Computed values

crystal	symmetry	functional	HSE06 Eg(ε∥ = +1%) − Eg(ε∥ = 0) [meV]
MgZnScAlS₅	Pm	HSE06, on optB86b-vdW's cells	18